First-principles data

compound  space group  system  functional  remark  result
a 4-atom Mn cluster on bare TiC(100)  -  unreacted with the surface  RPBE  the same calculation in r2SCAN+rVV10 missed its lab check  total energy difference, heaped or upright configuration minus flat-lying configuration 0.98 eV
bare θ-TaN(0001), ending in Ta  -  C atom (in CH3O; bonded to 3 H and O) of reacted MeOH (split into CH3O (on Ta) and H (on Ta)), at a coverage of 1.12/nm²  r2SCAN+rVV10  the surface is metastable, as it has a lower form; other products may be lower  r(C-H) 1.09 Å; r(C-O) 1.45 Å; height above the topmost non-hydrogen atom of the adsorbate-free surface 2.8 Å
V_O–N complex near the Al2O3/GaN(0001) interface  -  GaN(0001)/a-Al2O3, Ga face, interface 1, distance 0.8 Å into a-Al2O3  HISS  one site in one model; the same calculation in HSE06 missed its lab check  E(+1/0) − EV, with EV of GaN 1.11 eV; E(0/-1) − EV, with EV of GaN 1.85 eV
gallium zinc oxide (amorphous, 1 Ga per 2 Zn)  -  O atom (bonded to 2 Ga and 1 Zn; to 1 Ga and 3 Zn without the defect; 3.47 Å from the defect) at an O vacancy holding one H (charge +1; as H on metal; the missing O was bonded to 1 Ga and 3 Zn; nearest metals Zn at 1.7 Å, Zn at 2.3 Å, Zn at 2.5 Å, Zn at 2.6 Å and Ga at 3.3 Å)  LAK on r2SCAN geometries  such values missed their lab check; a learned potential made the glass; includes a lasting rearrangement of the glass  ¹⁷O C_Q 2.21 MHz
zirconium(III) nitride (ZrN)  Fm-3m  Be diffusion by exchange with a vacancy, Zr-site substitutional–vacancy pair, vacancy also on the Zr site  r2SCAN meta-GGA  not checked against measurements  solute–vacancy binding enthalpy at 0 K (positive when the pair is bound) 0.35 eV
insertion reaction Sn(CH3)4 + GeH2 → Sn(GeH2CH3)(CH3)3 in the gas phase  -  -  transition-state theory with Eckart tunneling on CCSD(T)//ωB97X-D3(BJ)  the same calculation in ωB97M-V missed its lab check on rates; may be far slower at low pressure; its basis overbinds saddles with such heavy atoms, so the barrier is probably too low  log10 k at 100 °C (high-pressure limit, k in cm³ molecule⁻¹ s⁻¹) -14.8; log10 k at 200 °C (high-pressure limit, k in cm³ molecule⁻¹ s⁻¹) -14.6; log10 k at 300 °C (high-pressure limit, k in cm³ molecule⁻¹ s⁻¹) -14.4; log10 k at 400 °C (high-pressure limit, k in cm³ molecule⁻¹ s⁻¹) -14.2
Si₂=N• dangling bond with added H near the polar-face Si3N4/Al0.25Ga0.75N interface  -  5.3 Å on the a-Si3N4 side of interface 1, Al0.25Ga0.75N(0001) metal face  r2SCAN meta-GGA  one site in one model; a lower structure may be missing; not checked against measurements  energy released on binding a free H atom with the Fermi level in the middle of the Al0.25Ga0.75N band gap 4.35 eV; binding energy with respect to free atomic hydrogen for a Fermi level at the Al0.25Ga0.75N conduction-band edge (positive means favourable) 3.05 eV
α-quartz SiO2(0001), geminal silanol density 9.7 nm⁻²  -  band of the rock of CH3 bonded to Si (the highest in wavenumber of 3 such; 3 modes per cell) at the reacting site after the step O-H* + SiMe3(NMe2) → O-SiMe3* + HNMe2, lateral cell size 1.4 nm²  r2SCAN+rVV10  such values missed their lab check in r2SCAN+rVV10; the product may have lower forms  harmonic wavenumber of the lowest mode in the band 861 cm^-1; harmonic frequency ω of the band's highest-frequency mode 873 cm^-1; harmonic vibrational wavenumber for light polarised along the surface normal 872 cm^-1; ν̃_harm for in-plane polarised light 867 cm^-1
a shorted capacitor of polar (Pca21) Hf0.5Zr0.5O2 (001) between Ta-ended TaN(111) electrodes  -  8 cation planes thick, ordered alloy, rock-salt TaN strained to fit the film, abrupt single-domain model, polarization counted from cubic fluorite, with 1/2 O removed and 1/2 N added for each outermost cation at its top interface, polarized away from the top interface  r2SCAN+rVV10  not checked against measurements  average out-of-plane polar displacement of cations relative to anions in the bulk 0.29 Å
reactant complex of the gas-phase abstraction Ir(EtCp)(CO)2 + OH → Ir(cyclo[C(CH2CH2)CHCHCHCH])(CO)2 + H2O  -  2S+1 = 2  PBE0-D3(BJ)//ωB97X-D3(BJ)  not checked against measurements  ΔH_298 with respect to the isolated reactants -60.7 kJ/mol
monoclinic ZrO2  P21/c  Cl on O's site next to Y on Zr's site, charge +1, spin 1/2, on the O site with 3 Zr at a mean 2.09 Å, about C1 symmetry, nucleus: Zr with 7 O at 2.04 to 2.28 Å, 2.21 Å from the atom with the most spin  HSE06 hybrid DFT  this charge is never the stable one; the isotropic part is numerically unsure by about 3 MHz; the isotropic part lacks core polarization  smallest-magnitude principal value of the ⁹¹Zr hyperfine tensor 7.47 MHz; A(⁹¹Zr) principal value (middle in magnitude) 8.08 MHz; A(⁹¹Zr) principal value (largest in magnitude) 9.26 MHz
bare (010) surface of NiSi (space group Pnma, b < a and b < c)  -  surface Ni atom (bonded to 4 Si, and to C of the adsorbate; 0.3 Å above the adsorbate-free surface's top heavy atom; one of 2 alike) beside intact adsorbed dicobalt hexacarbonyl tert-butylacetylene, at a coverage of 0.44/nm²  RPBE ΔSCF on r2SCAN+rVV10 geometries  its lab check passed, but had no case like this; the thin slab distorts; the surface is metastable, as it has a lower form; partly dissociated, with a bond stretched by over 18%; its calibration, in a metal, may not carry over; a bond of the surface opens  BE(Ni 2p3/2) relative to the Fermi edge with single-line experimental calibration 853.22 eV
*CH3CH2I → *CH2CH2I + *H on (CH3)3CN*-precovered Mo(110), 2.9 (CH3)3CN* nm⁻²  -  simulation cell of 1.75 nm² in the surface plane  harmonic transition-state theory on rev-vdW-DF2  this method missed its lab check on clean surfaces' barriers; an adsorbed state may be short-lived; the barrier may be too high, as the path starts above the reactants' lowest state; the path may rise further; only an estimate, as no saddle converged; further bonds break past the saddle  log10 kb (s⁻¹ per site, unit coverages) at 300 °C 4.1
gas-phase protolysis TaH3Cp2 + N2H4 → TaH3(NH2NH)Cp + CpH  -  -  ωB97M-V//ωB97X-D3(BJ)  this method missed its lab check on transition metals' reaction enthalpies  ΔHr(T = 298 K) 86.4 kJ/mol; Gibbs free energy of reaction at 100 °C and 1 bar 77.0 kJ/mol; Gibbs free energy of reaction at 200 °C and 1 bar 74.2 kJ/mol; Gibbs free energy of reaction at 300 °C and 1 bar 71.2 kJ/mol; Gibbs free energy of reaction at 400 °C and 1 bar 68.2 kJ/mol
aqueous oxidation of the Si-Si bond of SiH-Si at a corner of a ten-atom cage cut from silicon and capped with H, as on a (111) face (a cluster model of silicon) by peracetic acid with HF  -  microsolvated by 3 additional waters, 1 M etchant with its components preassociated, oxidation via a stepwise route  r2SCAN-D4/SMD//B3LYP-D4  this method missed its lab check; the change with temperature is unreliable  decadic logarithm of the Eyring–Polanyi rate per bond in s⁻¹ at 80 °C with the pre-formed etchant complex at 1 mol dm⁻³ -3.4
Ta4N3  I4/mmm  point defect Zn_{i}, vacancy-ordered B1 superstructure  optB86b-vdW on r2SCAN geometries  not checked against measurements  solution energy of Zn relative to bulk Zn 4.13 eV
interface-adjacent H interstitial at the coherent Al0.25Ga0.75As/GaAs(001) heterointerface  -  2.8 Å into the Al0.25Ga0.75As from interface 1, bonded to 1 As + 1 Ga at charge +1, bonded to 1 Al at charge -1  r2SCAN meta-GGA  one site in one model; its depth differs with its charge; the same calculation in HSE06 missed its lab check  U_eff (q = 0) -0.95 eV
gaseous Se(NEt2)(OH)  -  name: (diethylamido)(hydroxo)selenium  r2SCAN-D4//ωB97X-D3(BJ)  not checked against measurements; the ion is at best metastable  adiabatic ionization potential 7.33 eV
bare TiN(100)  -  surface Ti atom (bonded to H and 5 N; 0.1 Å below the adsorbate-free surface's top heavy atom; one of 2 alike) beside intact adsorbed SiH3Cl, coverage 0.86 per nm²  r2SCAN ΔSCF on r2SCAN+rVV10 geometries  its lab check passed, but had no case like this; at best metastable, as a reacted form is lower  Ti 2p3/2 core-level shift with respect to the substrate line -0.01 eV; initial-state contribution to the substrate-referenced titanium 2p3/2 binding-energy shift 0.04 eV; final-state component of the Ti 2p3/2 CLS (referenced to the substrate line) -0.05 eV
the aqueous cleavage of the Sc-N bond of Sc(OH)F(H2O)-NHSc(OH)2(H2O) (a cluster model of ScN) by F⁻  -  3 further explicit waters, etchant at 1 mol/L, a path on which the metal first binds the new group  ωB97M-V/SMD//B3LYP-D4  this method missed its lab check; the change with temperature is unreliable; the metal has fewer neighbors than in many solids, so may react far more easily than its film; the metal may hold too few waters; ωB97M-V's barriers on metals are below measured ones; forms with a further bridge, which can be much lower, were left out  activation free energy at 80 °C (largest rise from the reactants or any earlier minimum) 46.1 kJ/mol; log10 of the reaction rate per bond in 1/s from the Eyring equation at 80 °C with 1 M etchant 6.0
first transition state in the aqueous cleavage of the Si-H bond of SiH(GeH3)2-H (a cluster model of SiGe) by OH⁻ with N(CH3)4⁺  -  3 further explicit waters, etchant at 1 mol/L, its parts already together, associative path; at this point: Si-O forms  B3LYP-D4/C-PCM  -  length of the Si–H bond to the leaving group 1.482 Å; magnitude of the imaginary wavenumber 117 cm^-1; r(Si–O, forming) 2.350 Å; attack angle relative to the bond to the leaving group 77 degrees
alpha-germanium  -  (Si_{Ge}–S_{Ge}) defect complex, at the measured lattice, charge +1, spin 1/2, about Cs symmetry, nucleus: Ge with 4 Ge at 2.44 to 2.45 Å, 6.09 Å from the atom with the most spin, mean of 2 alike  HSE06 hybrid DFT  the isotropic part lacks core polarization  isotropic ⁷³Ge hyperfine constant -11.6 MHz; ⁷³Ge axial hyperfine parameter b (defined by A∥ = a + 2b) -1.13 MHz
uncovered (10-10) surface of hexagonal wurtzite-type ZnO  -  ordered monolayer of the carboxylic acid C12H24O3 (R-COOH → RCOO* + H*, R = 11-hydroxyundecyl, H* on a surface anion), 3-molecule cell, 4.47 molecules/nm²  rev-vdW-DF2  this kind of calculation missed its lab check  monolayer height, measured from the uncoated surface's highest atom to the molecules' highest atom with H omitted 14.4 Å
a parallel bilayer of GaSe-type AlS sliding from AbbA BccB to AbbA CaaC stacking  -  sites lettered from the bottom, anions in capitals  r2SCAN+rVV10  not checked against measurements  EDW (shear wall, FK model) 0.657 eV/nm; energy per unit length of a tensile strain soliton (FK model) 1.074 eV/nm; width of a tensile domain wall in the Frenkel–Kontorova model 7.77 nm
indium gallium oxide (amorphous, 1 In per 5 Ga)  -  Ga atom (with a share of the trapped electrons; neighbours O at 1.89, 1.90 and 2.03 Å; nearest metal In at 2.62 Å; 2.48 Å from the defect) at interstitial H (charge -1; as a hydroxyl; nearest metals Ga at 2.5 Å, Ga at 2.5 Å, Ga at 2.6 Å, Ga at 2.6 Å and Ga at 3.0 Å)  r2SCAN ΔSCF  not checked against measurements; a learned potential made the glass; metals trap two of the electrons, and in HSE06 such forms are almost never as stable as charge +1; without the cell's charged background, about 0.2 eV higher per unit of positive charge  XPS chemical shift ΔEb of the Ga 2p level relative to its mean in the defect-free film -0.57 eV
bare Cu(111)  -  surface Cu atom (bonded to 9 Cu, and to Al of the adsorbate; level with the adsorbate-free surface's top heavy atom; one of 3 alike) beside intact adsorbed AlMe, coverage 1.14 per nm²  r2SCAN ΔSCF on r2SCAN+rVV10 geometries  its lab check passed, but had no case like this  BE(Cu 2p3/2) relative to the Fermi edge with single-line experimental calibration 932.97 eV; Cu 2p3/2 core-level shift with respect to the substrate line 0.17 eV; initial-state contribution to the substrate-referenced copper 2p3/2 binding-energy shift 0.21 eV; final-state component of the Cu 2p3/2 CLS (referenced to the substrate line) -0.04 eV
HI adsorbed on the Ru(0001) surface precovered with 9.8 × 10^14 CO/cm²  -  simulation cell of 1.02 nm² in the surface plane  optB88-vdW//rev-vdW-DF2  the same calculation in rev-vdW-DF2 missed its lab check on clean surfaces; an adsorbed state may be short-lived  E_ads − E_ads(clean surface), positive if weaker 0.19 eV
indium zinc oxide (amorphous, 1 In per 1 Zn)  -  O atom (bonded to 3 In; 2.84 Å from the defect) at an O vacancy holding two H (charge 0; as two H on metals; the missing O was bonded to 3 In and 1 Zn; nearest metals Zn at 1.9 Å, In at 2.1 Å, In at 2.2 Å, In at 2.8 Å and In at 3.0 Å)  r2SCAN meta-GGA  not checked against measurements; a learned potential made the glass; with the core hole its sign may differ  O 1s binding energy shift in the initial-state approximation, relative to the O mean in the pristine film -0.13 eV; initial-state chemical shift of the O 1s XPS binding energy from the same atom's defect-free value 0.11 eV
amorphous In-Ga-Zn oxide (In:Ga:Zn = 2:1:3)  -  H atom (neighbours Zn at 1.65 Å (which has 3 O), Zn at 1.73 Å (4 O); nearest O at 2.20 and 2.61 Å) at interstitial H (charge -1; as H on metal; nearest metals Zn at 1.6 Å, Zn at 1.7 Å, Ga at 2.5 Å, Zn at 2.5 Å and Ga at 3.0 Å)  LAK on r2SCAN geometries  such values missed their lab check, which had only other elements; a learned potential made the glass; usually not the lowest form at this charge  ²H C_Q 0.043 MHz; asymmetry parameter η of the electric field gradient tensor 0.80
β-PbF2 (111) facet  -  reaction Pb(py)* + pyridine(g) → Pb(py)2* (py = pyridine) at a top Pb atom (originally bonded to 7 F), lateral cell area of 1.35 nm²  r2SCAN+rVV10  not checked against measurements; a state may be metastable; crowded by its periodic images  reaction energy of ligand uptake -0.77 eV
monoclinic hafnium(IV) oxide  -  (H_{i}–Ta_{Hf}) defect complex, net magnetization 1 μB (q = +1), 0 μB (q = 0), metastable geometry for q = +1  HSE06 + one-dimensional multiphonon theory  one charge is never the lowest (negative U); a lower electronic state was found; one vibration describes it poorly; the host also self-traps holes; such values missed their lab check badly, and real capture can be far faster  hole capture cross section by direct multiphonon emission at room temperature for the defect in charge state 0 1e-17 cm²; hole capture cross section by direct multiphonon emission at 150 K for the defect in charge state 0 1.1e-17 cm²; hole capture cross section by direct multiphonon emission at 450 K for the defect in charge state 0 1.4e-17 cm²; hole capture coefficient Cp at room temperature by direct multiphonon capture, initial charge state 0 6.9e-11 cm³/s; apparent activation energy Eσ for hole capture at charge 0, from the cross-section near 300 K 0.01 eV
SiHCl3(ads) → SiCl3(ads) + H(ads) on WSi2(112) (tetragonal, Si termination, Cl precoverage 8.0 nm⁻²)  -  simulation cell of 1.24 nm² in the surface plane  optB88-vdW//rev-vdW-DF2  the same calculation in rev-vdW-DF2 missed its lab check on clean surfaces' barriers; the surface itself rearranges; counts from the reactant's rearranged layer; the top may be too high, as its layer is in a higher form than the reactant's; may include a further rebuilding of the surface  TS energy vs. gas-phase reactant 2.68 eV